Compound, Symmetry, System, Functional, Carbon-13 contact hyperfine coupling [MHz], "Dipolar part of the ¹³C hyperfine interaction, (A∥ − A_iso)/2 [MHz]", Integrated spin magnetization in the atom's Voronoi volume [electrons]
4H-silicon carbide, P63mc, "titanium–nitrogen defect pair (Ti_Si–N_i), 4H polytype, charge +2, spin 1/2, on the quasi-cubic site of Si, about Cs symmetry, nucleus: C with 3 Si at 1.85 to 1.87 Å and 1 Ti at 1.96 Å, 2.71 Å from the atom with the most spin, mean of 2 alike", PBEsol on HSE06 geometries, 10.3, 4.06, 0.036